First-principles data

Pb3P2Se6 (P-3), +2% uniaxial strain along [1-100] by r2SCAN -> conduction-band effective mass 0.40 m_e